First-principles data

With DD-r2SCAN, we obtain for O_{i}–O_{i} in beta-Ga2O3 in C2/m (global-minimum configuration found for each charge state) (remark: not checked against measurements) a relaxation volume in charge state -2 with the Fermi level at the valence band maximum of 14.1 Å3, a defect relaxation volume in charge state -2 at E_F = E_CBM of -0.2 Å3, a dE_f/dε_∥ ((001) biaxial strain, tension positive, charge state -2, E_F = E_VBM) of -182 meV/% and a dE^f/dε under [100] uniaxial tension, charge state -2, E_F = E_V of 0 meV/%.
With DD-r2SCAN, we obtain for V_{O}–Si_{Al} in α-Al2O3 (global-minimum configuration found for each charge state) (remark: not checked against measurements) a relaxation volume in charge state -1 with the Fermi level at the valence band maximum of 7.2 Å3, a defect relaxation volume in charge state -1 at E_F = E_CBM of -0.8 Å3, a dE_f/dε_∥ ((001) biaxial strain, tension positive, charge state -1, E_F = E_VBM) of -253 meV/%, a strain sensitivity of the defect formation energy under [100] uniaxial tensile stress, signed minimum over orientations (q = -1, Fermi level at VBM) of -228 meV/% and a max. dE_f/dε over orientations (uniaxial stress ∥ [100], tensile ε > 0, q = -1, E_F = E_VBM) of 42 meV/%.
With HSE06, we obtain for interstitial In in Si2N2O in Cmc21 (in the lowest form on its migration path) (remark: not checked against measurements) a relaxation volume in charge state +1 with the Fermi level at the valence band maximum of 11.9 Å3 and a defect relaxation volume in charge state +1 at E_F = E_CBM of 21.2 Å3.
Calculations on the point defect N_{i} in BN in F-43m (global-minimum configuration found for each charge state) with HSE06 (remark: not checked against measurements) yield a V_rel (q = 0) of 10.5 Å3, a minimum dE_f/dε over defect orientations for biaxial tensile strain in the (001) plane, charge state 0 of -630 meV/%, a maximum dE_f/dε over defect orientations for biaxial tensile strain in the (001) plane, charge state 0 of -146 meV/%, a strain derivative of the defect formation energy for uniaxial stress along [110] (tensile strain positive), charge state 0, minimum over defect orientations of -318 meV/% and a strain derivative of the defect formation energy for uniaxial stress along [110] (tensile strain positive), charge state 0, maximum over defect orientations of -73 meV/%.
With r2SCAN, we obtain for Li_{Zn}–F_{O} in InGaZnO4 in P2/m (cation-ordered cell, minimum-energy defect configuration for every charge state) (remark: not checked against measurements) a V_rel (q = 0) of -1.8 Å3, a strain derivative of the formation energy in charge state 0 under tensile biaxial strain in the (001) plane of -29 meV/% and a strain derivative of the defect formation energy under uniaxial tension along [100], charge state 0 of -11 meV/%.
With DD-r2SCAN, we obtain for Be on C's site in C in Fd-3m (in its lowest form at each charge) (remark: the spin is unsure) a V_rel (q = 0) of 4.3 Å3, a strain derivative of the formation energy in charge state 0 under tensile biaxial strain in the (001) plane of -225 meV/%, a strain derivative of the defect formation energy for uniaxial stress along [110] (tensile strain positive), charge state 0, minimum over defect orientations of -142 meV/% and a strain derivative of the defect formation energy for uniaxial stress along [110] (tensile strain positive), charge state 0, maximum over defect orientations of -81 meV/%.
With r2SCAN, we obtain for V_{N}–V_{Ga} in hexagonal GaN (global-minimum configuration found for each charge state) (remark: not checked against measurements) a relaxation volume in charge state -2 with the Fermi level at the valence band maximum of -2.6 Å3, a defect relaxation volume in charge state -2 at E_F = E_CBM of -14.0 Å3, a dE_f/dε_∥ ((001) biaxial strain, tension positive, charge state -2, E_F = E_VBM) of 128 meV/% and a dE^f/dε under [100] uniaxial tension, charge state -2, E_F = E_V of 43 meV/%.
With DD-r2SCAN, we obtain for H_{i}–V_{As} in B3 AlAs (global-minimum configuration found for each charge state) (remark: not checked against measurements) a relaxation volume in charge state +2 with the Fermi level at the valence band maximum of 7.7 Å3, a defect relaxation volume in charge state +2 at E_F = E_CBM of 1.9 Å3, a dE_f/dε_∥ ((001) biaxial strain, tension positive, charge state +2, E_F = E_VBM) of -40 meV/%, a strain sensitivity of the defect formation energy under [110] uniaxial tensile stress, signed minimum over orientations (q = +2, Fermi level at VBM) of -25 meV/% and a max. dE_f/dε over orientations (uniaxial stress ∥ [110], tensile ε > 0, q = +2, E_F = E_VBM) of -14 meV/%.
Calculations on Ge on P's site in zinc-blende GaP in F-43m (in its lowest form at each charge) with HSE06 (remark: not checked against measurements) yield a relaxation volume in charge state -1 with the Fermi level at the valence band maximum of 6.0 Å3, a defect relaxation volume in charge state -1 at E_F = E_CBM of 9.2 Å3, a dE_f/dε_∥ ((001) biaxial strain, tension positive, charge state -1, E_F = E_VBM) of -38 meV/% and a dE^f/dε under [110] uniaxial tension, charge state -1, E_F = E_V of -18 meV/%.
Calculations on the point defect Zn_{i} in 4H-SiC (ground-state configuration along the migration path) with HSE06 (remark: a rival form or path lies close; not checked against measurements) yield a V_rel (q = 0) of 15.3 Å3.
Calculations on the point defect Ge_{Rh} in Rh in Fm-3m with r2SCAN yield a point-defect relaxation volume from a 216-site supercell calculation of 0.3 Å3, a distance from the point-defect atom to the closest rhodium atom of 2.69 angstrom and a QTAIM charge of the Ge defect atom of 0.46 e.
Calculations on V_{Mg}–In_{Mg} in rock-salt MgO (ground-state configuration along the migration path) with HSE06 (remark: a rival form or path lies close; not checked against measurements) yield a relaxation volume in charge state -1 with the Fermi level at the valence band maximum of 8.5 Å3 and a defect relaxation volume in charge state -1 at E_F = E_CBM of -1.8 Å3.
With r2SCAN, we obtain for interstitial Fe in diamond cubic Si in Fd-3m (in its lowest form at each charge) a V_rel (q = 0) of 0.2 Å3, a strain derivative of the formation energy in charge state 0 under tensile biaxial strain in the (001) plane of -2 meV/% and a strain derivative of the defect formation energy under uniaxial tension along [110], charge state 0 of -1 meV/%.
With r2SCAN, we obtain for interstitial Si in TiSi2 in Cmcm (in an open site, not as a dumbbell, lowest such form found) a point-defect relaxation volume from a 108-site supercell calculation of 19.1 Å3.
Calculations on vanadium on a lattice site in fcc Ir in Fm-3m with r2SCAN (remark: the same calculation in PBEsol missed its lab check) yield a defect relaxation volume of -1.4 Å3, a slope of the defect formation energy versus biaxial strain in the (111) plane (tensile positive) of 49 meV/% and a slope of defect formation energy vs. axial tensile strain, uniaxial stress in the [100] direction of 14 meV/%.
Calculations on the point defect Re_{Co} in ε-CoSi with r2SCAN (remark: not checked against measurements) yield a defect relaxation volume of 9.6 Å3, a site-projected magnetic moment at the solute, μ_solute of 0.1 μB, a change in total magnetic moment due to the defect of 2.5 μB, a slope of the defect formation energy versus biaxial strain in the (001) plane (tensile positive) of -182 meV/% and a slope of defect formation energy vs. axial tensile strain, uniaxial stress in the [100] direction of -66 meV/%.
Calculations on the point defect H_{i} in bromellite (BeO) (global-minimum configuration found for each charge state) with r2SCAN (remark: not checked against measurements) yield a relaxation volume in charge state +1 with the Fermi level at the valence band maximum of 4.6 Å3, a defect relaxation volume in charge state +1 at E_F = E_CBM of 12.5 Å3, a dE_f/dε_∥ ((001) biaxial strain, tension positive, charge state +1, E_F = E_VBM) of -20 meV/% and a dE^f/dε under [100] uniaxial tension, charge state +1, E_F = E_V of -8 meV/%.
With r2SCAN, we obtain for V_{La}–B_{La} in hexagonal La2O3 in P-3m1 (ground-state configuration along the migration path) (remark: a rival form or path lies close; an unsure charge correction; not checked against measurements) a relaxation volume in charge state -3 with the Fermi level at the valence band maximum of 7.5 Å3 and a defect relaxation volume in charge state -3 at E_F = E_CBM of 6.6 Å3.
With r2SCAN, we obtain for He trapped at a vacancy of Ru in RuAl in Pm-3m (He next to 8 Al and 6 Ru) (remark: rough, from a coarse k-mesh) a defect relaxation volume of 1.7 Å3.
With PBEsol, we obtain for the point defect Ar_{i} in bixbyite In2O3 (ground-state configuration along the migration path) (remark: not checked against measurements) a V_rel (q = 0) of 20.9 Å3.
Calculations on Si on Ta's site in Ta2Si in I4/mcm with r2SCAN yield a point-defect relaxation volume from a 96-site supercell calculation of -3.5 Å3 and a QTAIM charge of the Si antisite atom of -0.28 e.
With r2SCAN, we obtain for Sc on Hf's site in HfZrO4 in Pc (an ordered alloy, in its lowest form at each charge) (remark: not checked against measurements) a relaxation volume in charge state -1 with the Fermi level at the valence band maximum of 0.9 Å3, a defect relaxation volume in charge state -1 at E_F = E_CBM of -1.2 Å3, a dE_f/dε_∥ ((001) biaxial strain, tension positive, charge state -1, E_F = E_VBM) of -2 meV/% and a dE^f/dε under [100] uniaxial tension, charge state -1, E_F = E_V of 23 meV/%.
With r2SCAN, we obtain for the point defect Sb_{Si} in NiSi in Pnma a point-defect relaxation volume from a 192-site supercell calculation of 10.6 Å3, a distance from the point-defect atom to the closest nickel atom of 2.41 angstrom, a displacement of the Sb defect atom from its site center of 0.07 angstrom and a QTAIM charge of the Sb defect atom of 0.37 e.
With r2SCAN, we obtain for H interstitial migration in TaB2 in P6/mmm ((001) in-plane diffusion, highest-lying saddle configuration, hydrogen neighboured by 2 B) (remark: the real crystal is probably full of vacancies, unlike this ideal one; rough, from a coarse k-mesh) a defect relaxation volume of 3.6 Å3.